{"compound": "InAlSe₂", "space_group": "No. 15", "system": "(001) facet, 17.2 Å film", "method": "LDA", "ionization energy [eV]": 4.99}
{"compound": "Li₂TeS₃", "space_group": "No. 14", "system": "(001) facet, 11.5 Å film", "method": "sX-LDA", "ionization energy [eV]": 5.99}
{"compound": "AgBiF₄", "space_group": "No. 123", "system": "(101) facet, 13.0 Å film", "method": "vdW-DF3-opt2", "ionization energy [eV]": 6.68}
{"compound": "TeSe₂", "system": "atomically thin sheet", "method": "GGA-PBEsol", "ionization energy [eV]": 5.53}
{"compound": "KICl₂", "space_group": "No. 15", "system": "(001) facet, 13.0 Å film", "method": "SG4", "ionization energy [eV]": 6.18}
{"compound": "CaYO₂Cl", "space_group": "No. 12", "system": "(010) facet, 5.9 Å film", "method": "r²SCAN+D3(BJ)-ATM", "ionization energy [eV]": 5.21}
{"compound": "CsKPdH₄", "space_group": "No. 119", "system": "(100) facet, 6.1 Å film", "method": "GGA-PBEsol", "ionization energy [eV]": 4.46}
{"compound": "W₂SeTe₃", "system": "atomically thin sheet", "method": "r²SCAN", "remark": "doubtful", "ionization energy [eV]": 4.78}